r2SCAN predicts that a boron interstitial in 4H-SiC (4H phase, +3 charge state, C_3v configuration) has an interatomic distance d_B–C from the defect B, averaged over 4 adjacent C atoms of 1.746 angstrom and a total spin magnetic moment of 0 μB.